| formula | case | theory | remark | distance from the Cl solute to the nearest Ti atom [Å] | distance from the Cl solute to the nearest N atom [Å] | Q_Bader(Cl solute) [e] | Cl solute Voronoi volume [Å^3] |
|---|---|---|---|---|---|---|---|
| Cl replacing N at the Σ5 [001] tilt boundary with symmetric (210) boundary planes in NaCl-structure TiN | solute at its minimum-energy site, area per solute 0.80 nm² | r2SCAN | may not be fully relaxed | 2.43 | 2.65 | -0.86 | 17.2 |